{"compound": "LiBa2CoH6", "space_group": "P-3m1", "method": "r²SCAN", "in-plane (ab) hole effective mass [m0]": 0.47, "hole eff. mass (c direction) [m0]": 0.31}
{"compound": "Np₃CeNa₄N₈", "space_group": "R3̄m", "method": "HSE06", "calculated electronic band gap [eV]": 0.87}
{"compound": "ordered AuGa₀.₅Al₀.₅", "space_group": "R3m", "method": "r²SCAN", "real part of the relative permittivity at 633 nm": -25, "imaginary permittivity ε″ at 633 nm": 20}
{"compound": "ZnCuRh₆", "space_group": "C2/m", "method": "r²SCAN", "Rh 4d electron count per atom (filled states)": 8.3, "occupied Rh 4d band center relative to the Fermi level [eV]": -2.78, "Cu 3d electron count per atom (filled states)": 9.7, "occupied Cu 3d band center relative to the Fermi level [eV]": -2.62, "Zn 3d electron count per atom (filled states)": 10, "occupied Zn 3d band center relative to the Fermi level [eV]": -7.12}
{"compound": "GaTeF", "space_group": "Pm", "method": "r2SCAN+rVV10", "hole effective mass along the b axis [m0]": 0.24, "effective mass of holes at 4° to the ab-plane normal [m0]": 1.0, "m* of holes at 4° from the a-axis [m0]": 1.8}
{"compound": "Ga₄Cu₂Ca₃", "space_group": "C2/m", "method": "r²SCAN", "imaginary part of the interband dielectric function at 0.5 eV": 53, "imaginary part of the interband dielectric function at 0.75 eV": 35, "imaginary part of the interband dielectric function at 1 eV": 26, "imaginary part of the interband dielectric function at 1.25 eV": 36, "imaginary part of the interband dielectric function at 1.5 eV": 25, "imaginary part of the interband dielectric function at 2 eV": 18}
{"compound": "libethenite-type zinc hydroxyphosphate", "method": "r2SCAN shifted to the HSE06 gap", "refractive index in the long-wavelength limit": 1.65, "ε∞": 2.72, "real part of the complex refractive index at 589 nm": 1.66, "Δn (long-wavelength limit)": 0.014, "birefringence (λ = 589 nm)": 0.015, "constringence": 68, "observed": "Zn2(PO4)(OH) (phase not stated): refractive index 1.713 (at 589 nm, greatest principal value)"}
{"compound": "Zr₃Hf₅Sc", "space_group": "P6₃/mcm", "method": "r²SCAN", "Sc-site Vzz [×10²¹ V/m²]": -0.01, "Zr-site Vzz [×10²¹ V/m²]": -6.22, "(Vxx − Vyy)/Vzz at the Zr site": 0.75, "magnitude of the Zr quadrupole coupling constant [MHz]": 26.5, "highest Zr NQR frequency [MHz]": 7.30}
{"compound": "AlMoSi", "space_group": "Fdd2", "method": "r²SCAN", "imaginary part of the interband dielectric function at 3 eV": 12, "imaginary part of the interband dielectric function at 5 eV": 20}
{"compound": "Hf₂UNa₂Te₆", "space_group": "C2/m", "method": "r2SCAN+rVV10", "⟨V_Bader⟩(Na) [Å^3]": 9.9, "⟨V_Bader⟩(U) [Å^3]": 23.4, "⟨V_Bader⟩(Hf) [Å^3]": 15.6, "⟨V_Bader⟩(Te) [Å^3]": 44.2}
{"compound": "C₁₅H₁₀ClFO₃S", "space_group": "P1̄", "method": "r2SCAN+rVV10", "effective mass of electrons [m0]": 7.30}
{"compound": "Y₃La₃CaSe₈", "space_group": "R3̄m", "method": "r2SCAN+rVV10", "maximum ρλ over the transport axes [×10⁻¹⁶ Ω m²]": 26.3}
{"compound": "Zn₆CuNi", "space_group": "I4/mmm", "method": "r²SCAN", "bandwidth of hyperbolic dispersion [eV]": 0.00, "average interband dielectric loss factor ε″ over the 800–2500 nm band": 34}
{"compound": "PdNiLa₂As₂", "space_group": "P6̄m2", "method": "r²SCAN", "450 nm reflectance [%]": 37, "550 nm reflectance [%]": 47, "633 nm reflectance [%]": 46, "650 nm reflectance [%]": 45}
{"compound": "PtCuLi₂O₄", "space_group": "P2/m", "method": "r²SCAN", "electron density-of-states effective mass [m0]": 11, "effective density of states for electrons at T = 300 K [per cm³]": 8.6e+20, "energy offset of the next same-spin conduction band [eV]": 0.04, "hole effective mass [m0]": 3.1, "hole density-of-states effective mass [m0]": 4.9, "NV (300 K) [per cm³]": 2.7e+20}
{"compound": "ordered Ba₀.₅Sr₀.₅RhIn₂", "space_group": "Amm2", "method": "r²SCAN", "B0 [GPa]": 51}
{"compound": "Ta2FeSi2", "space_group": "C2/m", "method": "r²SCAN", "stiffness matrix element C46 [GPa]": -0.7}
{"compound": "cerium oxytelluride", "space_group": "I4/mmm", "method": "r²SCAN", "local magnetic moment on Ce [μB]": 0.92}
{"compound": "La2MgRuO6", "space_group": "R-3", "method": "r²SCAN", "local magnetic moment on Ru [μB]": 1.15, "local magnetic moment on O [μB]": 0.07}
{"compound": "Bi6US12", "space_group": "R-3", "method": "r2SCAN+rVV10", "average volume per atom [A^3/atom]": 25.8}
{"compound": "Pt₂PdMg₃", "space_group": "Cmmm", "method": "r²SCAN", "σ_abs/V for a small spherical nanoparticle in water at λ = 400–700 nm [μm²/μm³]": 20, "σ_abs/V for a small spherical nanoparticle in water at λ = 700–1350 nm [μm²/μm³]": 4.2}
{"compound": "TmMoO4Br", "space_group": "P-1", "method": "r²SCAN", "ratio of bulk modulus to shear modulus": 2.15, "vl [km/s]": 4.18, "transverse wave speed cT [km/s]": 2.24, "average elastic wave velocity vm [km/s]": 2.50, "Debye temperature [K]": 288, "minimal lattice thermal conductivity (k_min) [W m⁻¹ K⁻¹]": 0.72}
{"compound": "SnTiMn₂O₆", "space_group": "R3", "method": "r2SCAN+U", "B0 [GPa]": 186}
{"compound": "Mg2RhGe2", "space_group": "C2/m", "method": "r²SCAN", "stiffness matrix element C44 [GPa]": 23.8, "stiffness matrix element C55 [GPa]": 56.4, "stiffness matrix element C66 [GPa]": 30.3, "stiffness matrix element C15 [GPa]": 5.5, "stiffness matrix element C25 [GPa]": 13.5, "stiffness matrix element C35 [GPa]": 3.5}